Calculated properties

- amorphous InGaZnO4, O atom (bonded to 1 In, 1 Ga and 1 Zn; 2.86 Å from the defect) at interstitial H (charge -1; as H on metal; nearest metals Zn at 1.7 Å, Ga at 1.7 Å, Zn at 2.7 Å, Ga at 3.2 Å and Ga at 3.2 Å): DFT (r2SCAN) (remark: such values missed their lab check; a learned potential made the glass; usually not the lowest form at this charge) ¹⁷O NMR quadrupolar coupling parameter C_Q 4.74 MHz, electric-field-gradient (EFG) asymmetry η 0.38
- amorphous In-Ga-Zn oxide (In:Ga:Zn = 10:1:1), O atom (bonded to 4 In; 3.93 Å from the defect) at interstitial H (charge +1; as a hydroxyl; nearest metals In at 2.5 Å, In at 2.7 Å, Ga at 2.7 Å, In at 2.8 Å and In at 2.9 Å): DFT (r2SCAN) (remark: such values missed their lab check; a learned potential made the glass; includes a lasting rearrangement of the glass) ¹⁷O NMR quadrupolar coupling parameter C_Q 1.64 MHz, electric-field-gradient (EFG) asymmetry η 0.86
- amorphous In-Ga-Zn oxide (In:Ga:Zn = 2:3:1), O atom (neighbours Ga at 1.85 Å (which has 4 O), Ga at 1.86 Å (4 O), In at 2.13 Å (5 O); 3.92 Å from the defect) at an O vacancy (charge 0; the missing O was bonded to 1 In and 3 Ga; nearest metals In at 1.8 Å, Ga at 2.0 Å, Ga at 2.3 Å, Ga at 2.3 Å and Zn at 3.5 Å): LAK on r2SCAN geometries (remark: such values missed their lab check; a learned potential made the glass) ¹⁷O NMR quadrupolar coupling parameter C_Q 5.21 MHz, electric-field-gradient (EFG) asymmetry η 0.42
- amorphous In-Ga mixed oxide with a molar In-to-Ga ratio of 1:1, O atom (bonded to 2 In and 2 Ga; 3.01 Å from the defect) at an O vacancy holding one H (charge +1; as H on metal; the missing O was bonded to 4 In; nearest metals In at 2.2 Å, In at 2.3 Å, In at 2.4 Å, In at 2.5 Å and In at 3.7 Å): LAK on r2SCAN geometries (remark: such values missed their lab check; a learned potential made the glass) ¹⁷O NMR quadrupolar coupling parameter C_Q 2.28 MHz
- amorphous In-Zn mixed oxide with a molar In-to-Zn ratio of 1:2, O atom (bonded to 2 In and 2 Zn at 2.01 to 2.26 Å), defect-free, quenched sample 2: r2SCAN with semicore states (remark: such values missed their lab check; a learned potential made the glass) ¹⁷O NMR quadrupolar coupling parameter C_Q 2.20 MHz
- In-Ga-Zn oxide (amorphous, 2:1:1 metal atomic ratio), O atom (bonded to 3 In and 1 Zn; to 2 In and 2 Zn without the defect; 2.60 Å from the defect) at interstitial H (charge +1; as a hydroxyl; nearest metals Zn at 2.4 Å, In at 2.6 Å, Zn at 2.6 Å, Ga at 2.7 Å and In at 2.8 Å): DFT (r2SCAN) (remark: such values missed their lab check; a learned potential made the glass; includes a lasting rearrangement of the glass; the sign means little, as η is near 1) ¹⁷O NMR quadrupolar coupling parameter C_Q -2.81 MHz, electric-field-gradient (EFG) asymmetry η 0.93
- amorphous In-Zn mixed oxide with a molar In-to-Zn ratio of 1:5, O atom (bonded to 1 In and 3 Zn; 3.90 Å from the defect) at an O vacancy (charge +2; the missing O was bonded to 3 In; nearest metals In at 2.1 Å, In at 2.3 Å, In at 2.9 Å, Zn at 2.9 Å and Zn at 3.1 Å): HSE06 on r2SCAN geometries (remark: such values missed their lab check; a learned potential made the glass; includes a lasting rearrangement of the glass) ¹⁷O NMR quadrupolar coupling parameter C_Q 2.81 MHz
- amorphous In-Ga-Zn oxide (In:Ga:Zn = 5:1:6), O atom (bonded to 2 In and 2 Zn; 3.62 Å from the defect) at interstitial H (charge +1; as a hydroxyl; nearest metals Zn at 2.6 Å, Ga at 2.7 Å, Zn at 2.8 Å, Zn at 2.8 Å and In at 2.9 Å): HSE06 on r2SCAN geometries (remark: such values missed their lab check; a learned potential made the glass) ¹⁷O NMR quadrupolar coupling parameter C_Q -2.64 MHz
- In-Ga-Zn oxide (amorphous, 1:1:2 metal atomic ratio), O atom (bonded to 2 In and 2 Zn at 1.96 to 2.29 Å), defect-free, quenched sample 5: HSE06 on r2SCAN geometries (remark: such values missed their lab check; a learned potential made the glass) ¹⁷O NMR quadrupolar coupling parameter C_Q 1.46 MHz
- In-Ga-Zn oxide (amorphous, 3:1:1 metal atomic ratio), O atom (bonded to 2 In and 2 Zn at 1.96 to 2.18 Å), defect-free, quenched sample 4: r2SCAN with semicore states (remark: such values missed their lab check; a learned potential made the glass) ¹⁷O NMR quadrupolar coupling parameter C_Q 1.92 MHz
- In-Ga-Zn oxide (amorphous, 1:2:1 metal atomic ratio), O atom (bonded to 2 In and 1 Ga; 3.22 Å from the defect) at an O vacancy (charge 0; the missing O was bonded to 3 In; nearest metals In at 1.8 Å, In at 2.0 Å, In at 2.6 Å, Ga at 3.4 Å and Ga at 4.0 Å): LAK on r2SCAN geometries (remark: such values missed their lab check; a learned potential made the glass; includes a lasting rearrangement of the glass) ¹⁷O NMR quadrupolar coupling parameter C_Q 4.94 MHz
- amorphous In-Zn mixed oxide with a molar In-to-Zn ratio of 5:1, O atom (neighbours In at 2.06 Å (which has 5 O), In at 2.16 Å (5 O), In at 2.32 Å (6 O); 2.36 Å from the defect) at an O vacancy (charge +2; the missing O was bonded to 4 In; nearest metals In at 2.1 Å, In at 2.2 Å, In at 2.4 Å, In at 2.8 Å and In at 3.6 Å): DFT (r2SCAN) (remark: such values missed their lab check; a learned potential made the glass; the sign means little, as η is near 1) ¹⁷O NMR quadrupolar coupling parameter C_Q 5.14 MHz, electric-field-gradient (EFG) asymmetry η 0.91